Crystal, Space group, Case, Functional, Remark, Result
TaHfS2Se2, "Cm, monoclinic", "two-dimensional crystal, 1 layer", HSE06+D3(BJ), -, electronic density of states near the Fermi level (within about 0.2 eV) 0.312 states/eV per atom
Al3Mn, -, "(100)-oriented film, about 9 Å thick, with In for the outermost Al", HISS, doubtful, workfunction 4.18 eV
Ti2ZnN, P63/mmc, "(10-10) surface, 7.8 Å film", PBEsol, -, surface formation energy 2.39 J m-2
BiSn2In9, "P4/mmm, tetragonal", "neutral indium on the tin site, 24-atom cell, from the pure elements", HSE06, doubtful: it includes the strain energy of another functional's geometry, defect formation energy -0.17 eV
Ba8RhPt3, R-3m, "neutral Ba interstitial, 24-atom cell, from the pure elements", PBEsol, -, defect formation energy 1.55 eV
Sb4SeSTe4, "Pm, monoclinic", -, HSE06+D3(BJ), -, ΔH_f -0.16 eV/atom
BiSeBr, -, two-dimensional crystal, r²SCAN, -, calculated widest band gap in the vicinity of the Fermi level 1.910 eV; calculated electronic gap between occupied and empty levels 1.910 eV
hexagonal Ga2S3, P61, "Se substituting for S (site 1 of 3), 1 in 18", r2SCAN+D4, doubtful: it includes the strain energy of another functional's geometry, energy of substitution 0.37 eV
Bi4Y5S, "I4/m, tetragonal", -, PET-OMat-S (machine-learned potential), -, stiffness matrix element C44 20.01 GPa; Voigt-Reuss-Hill Poisson ratio ν_VRH 0.267; longitudinal wave velocity of the polycrystalline aggregate 3.659 km s⁻¹; v_t (polycrystal) 2.062 km s⁻¹; Debye temperature (elastic) 220.6 K
Cu2HfSc3(110) slab, "P4/mmm, tetragonal", 9.0 Å film, r2SCAN+SOC, -, electronic density of states near the Fermi level (within about 0.2 eV) 1.023 states/eV per atom
β-GaAgO2, -, -, optB86b-vdW, doubtful: it includes the strain energy of another functional's geometry, ΔH_f -1.29 eV/atom
ULi2Br6, "C2/m, monoclinic", -, r²SCAN, -, highest spin magnetic moment among all atomic sites 2.067 μ_B
D022 Pt3V, -, "substitutional arsenic impurity at the platinum site (site 2 of 2), 1 in 24", r²SCAN, doubtful, net magnetic moment of the simulation cell (spin only) 10.68 μ_B
Zn2Hg3Cd2Te7, "Cm, monoclinic", "neutral tellurium monovacancy (site 2 of 7), 42-atom cell, from the pure elements", HSE06, doubtful: it includes the strain energy of another functional's geometry, defect formation energy 1.62 eV
Ba2PbZr3O9, C2, -, SevenNet-l3i5 (machine-learned potential), -, volume per atom 15.4 Å3/atom
Al9WNbTi, "Cm, monoclinic", "neutral aluminum monovacancy (next to 8 Al, 1 Nb and 3 Ti), 36-atom cell, from the pure elements", LDA, doubtful: it includes the strain energy of another functional's geometry, defect formation energy 2.54 eV